DFT results

1. MgZn3Ge4As8 in P1: HSE calculated smallest direct gap 1.075 eV
2. L21 CrCo2Al, biaxially strained by +1% in the (001) plane: GGA-PBEsol volume 11.3 Å³ per atom
3. BaGaSi in P-6m2: rev-vdW-DF2 density of states within about 0.4 eV of the Fermi level 0.447 states/eV per atom, energy of mixing from BaSi2 and BaGa2 in the P-3m1 structure -52.74 meV/atom
4. yttrium vanadate in I41/amd: rSCAN calculated smallest direct gap 3.272 eV [experimental value: band gap 3.8 eV]
5. AlInN2 in P-4m2, +2% [100] uniaxial strain: SOGGA11 (remark: doubtful) static dielectric constant 11.0
6. Ge3SbGaTe6 in R3m: vdW-DF3-opt1 volume 27.8 Å³ per atom
7. Ag3NbSe2Te2 in Cmm2: HSE calculated band gap 1.78 eV
8. Si3CSn2 in Imm2, -0.75% biaxial strain in the (100) plane: HSE volume 20.3 Å³ per atom